Calculated properties

Crystal; Space group; Case; Functional; Remark; Result
(100)-oriented ordered Pt2Ge0.2Si0.8 surface; C2/m, No. 12; 10.2 Å film; r2SCAN meta-GGA; -; mean density of states in a window of roughly ±0.2 eV centred on E_F 0.333 states/eV per atom
(001)-oriented Al2Zn2Au5 surface; C2/m, No. 12; 20.7 Å film; r2SCAN+SOC; -; mean density of states in a window of roughly ±0.2 eV centred on E_F 0.247 states/eV per atom
(110)-oriented full-Heusler SnPd2Sc surface; -; 11.5 Å film; r2SCAN+SOC; -; mean density of states in a window of roughly ±0.2 eV centred on E_F 0.444 states/eV per atom
Ni7Co2; P-31m, No. 162; -; HSE12; -; "mean density of states in a window of roughly ±0.2 eV centred on E_F 0.188 states/eV per atom; spin polarisation in the vicinity of the Fermi level 9.82 %; largest on-site spin moment 2.091 Bohr magnetons"
(100)-oriented CuPdMg3 surface; Cmcm, No. 63; 4.5 Å film; r2SCAN meta-GGA; doubtful; mean density of states in a window of roughly ±0.2 eV centred on E_F 0.486 states/eV per atom
(101)-oriented Pb2Lu surface; I4/mmm, No. 139; 14.5 Å film; HSE06 hybrid DFT; -; mean density of states in a window of roughly ±0.2 eV centred on E_F 0.539 states/eV per atom
Pt3Sb2; Ibam, No. 72; -; GGA-PBEsol; -; mean density of states in a window of roughly ±0.2 eV centred on E_F 0.307 states/eV per atom
In5Ir2Ba; Immm, No. 71; -; HSE06 hybrid DFT; -; mean density of states in a window of roughly ±0.2 eV centred on E_F 0.423 states/eV per atom
(11-20)-oriented Cu3AgCo3 surface; R3m, No. 160; 6.4 Å film; MS-PBEl; -; "mean density of states in a window of roughly ±0.2 eV centred on E_F 0.514 states/eV per atom; largest on-site spin moment 2.005 Bohr magnetons"
(110)-oriented SnRhRuY surface; F-43m, No. 216; 9.2 Å film; GGA-PBEsol; -; mean density of states in a window of roughly ±0.2 eV centred on E_F 0.609 states/eV per atom
(11-20)-oriented Ni2PdCo surface; P3m1, No. 156; 6.4 Å film; r2SCAN meta-GGA; -; "mean density of states in a window of roughly ±0.2 eV centred on E_F 0.849 states/eV per atom; spin polarisation in the vicinity of the Fermi level -66.93 %; largest on-site spin moment 2.219 Bohr magnetons"
(001)-oriented Ga2Y4N surface; I4/mmm, No. 139; 7.4 Å film; GGA-PBEsol; -; mean density of states in a window of roughly ±0.2 eV centred on E_F 0.632 states/eV per atom